Formula	Symmetry	Theory	Result
K2Cd3F8	#12	r2SCAN	number of 3p electrons per potassium atom in filled states 6.0; centroid of the occupied K 3p PDOS (E_VBM = 0) -9.73 eV; number of 4d electrons per cadmium atom in filled states 10; centroid of the occupied Cd 4d PDOS (E_VBM = 0) -4.83 eV; number of 2p electrons per fluorine atom in filled states 5.8; centroid of the occupied F 2p PDOS (E_VBM = 0) -1.48 eV
Fr2KRuF6	#225	r2SCAN	Ru–F nearest-neighbor distance 2.01 Å; K–F nearest-neighbor distance 2.58 Å; Fr–F nearest-neighbor distance 3.26 Å
La3IrAg2	Cmmm	r2SCAN	ΔHf -0.44 eV/atom
SrCaAu4	P6/mmm	r2SCAN	closest Au–Au contact distance 2.73 Å; Ca–Au nearest-neighbor distance 3.21 Å; Sr–Au nearest-neighbor distance 3.41 Å
LaRhZnSi2	I-4m2	r2SCAN	electric field gradient Vzz at La 1.06 ×10²¹ V/m²; La-site field-gradient asymmetry parameter 0.00; La quadrupolar coupling magnitude 5.29 MHz; highest-frequency La NQR line 1.13 MHz; electric field gradient Vzz at Rh -2.69 ×10²¹ V/m²; Rh-site field-gradient asymmetry parameter 0.00
Nb6InSi	#200	r2SCAN	bare intraband plasma frequency ħω_p 3.95 eV; lowest volume plasmon energy Ep 19.31 eV; solar absorptance of an opaque sample 38 %; T_lum (film thickness 10 nm) 19 %; average interband contribution to Im(ε) in the 800–2500 nm range 50
MoMnNi6	#123	r2SCAN	ΔHf -0.09 eV/atom
K3CuS2	#167	r2SCAN+rVV10	hole effective mass in the ab plane 35 m₀; mh* along c 5.9 m₀